crystal	system	method	remark	Zr 3d5/2 core-level binding energy (CLBE, from the surface's pre-adsorption vacuum level, aligned to one measured peak) [eV]
pristine (-111) facet of m-ZrO2	surface Zr atom (bonded to 5 O, and to F of the adsorbate; 0.7 Å below the adsorbate-free surface's top heavy atom) beside the adsorbed product of the step WF5* → WF4* + F* (earlier: WF6 dissociates at its bond to F), adsorption density 0.75 nm⁻²	PBEsol ΔSCF on r2SCAN+rVV10 geometries	its lab check passed, but had no case like this; its calibration, in a metal, may not carry over; the product may have lower forms; less sure for a transition metal in a compound	186.42